Calculated properties

1. model SiOCH: methylated a-SiO2, 2.8 Si-CH3 nm⁻², 1.4 OH nm⁻², reaction AcOH → OAc* + H* (by O-H scission, opening one of the surface's Si-O bonds; AcOH = acetic acid), 1.45 nm² cell, gas at 10 Pa: transition-state theory on ωB97M-V//r2SCAN+rVV10 (remark: r2SCAN+rVV10 missed its lab check on sticking probabilities; a lower, reacted state exists; one patch of a glass that a learned potential made; the slab may have a lower form; with estimated vibrations) log10[k(250 °C)/s⁻¹] for the adsorbed precursor state reacting -2.9
2. am-InGaZnO4, In atom (with a share of the trapped electrons; neighbours O at 2.11, 2.12, 2.26 and 2.41 Å; nearest metal Ga at 2.64 Å; 4.52 Å from the defect) at interstitial H (charge -1; as a hydroxyl; nearest metals Ga at 2.4 Å, Zn at 2.6 Å, In at 2.8 Å, Ga at 3.1 Å and Zn at 3.3 Å): r²SCAN (remark: not checked against measurements; a learned potential made the glass; metals trap two of the electrons, and in HSE06 such forms are almost never as stable as charge +1; includes a lasting rearrangement of the glass; without the cell's charged background, about 0.2 eV higher per unit of positive charge; with the core hole its sign may differ) initial-state In 1s core-level binding energy shift relative to the In average in the defect-free film 0.08 eV, initial-state In 1s core-level binding energy shift relative to the same atom in the defect-free structure 0.32 eV
3. free-standing (011) slab of monoclinic (P21/c) HfO2 with 8 cation layers, 1×2 cell, bare: r2SCAN+rVV10 (remark: not checked against measurements; the k-mesh can miss a band edge) ionisation potential averaged over the two faces 6.35 eV, electron affinity E_vac − EC (avg. of both sides) 1.85 eV, calculated VBM–CBM gap (counting any surface states) 4.50 eV
4. clean Ru(0001), reaction Ru(tmm)(CO)3 → C7H5O3Ru* + H* (by C-H scission; Ru(tmm)(CO)3 = tricarbonyl(trimethylenemethane)ruthenium) at a full inhibitor layer of iodoethane (bound by EtI → C2H4* + I* + ½ H2; 2.5 per nm²), 1.57 nm² cell, gas at 10 Pa: transition-state theory on rev-vdW-DF2//r2SCAN+rVV10 (remark: not checked against measurements; an unconfirmed saddle; with estimated vibrations) log10[k(250 °C)/s⁻¹] for the adsorbed precursor state reacting 1.0
5. C2H6* → C2H5* + H* on Mo(321): harmonic transition-state theory on RPBE//rev-vdW-DF2 log10 kb (s⁻¹ per site, unit coverages) at 300 °C 0.6, base-10 logarithm of the reactive sticking coefficient at 300 °C -9.2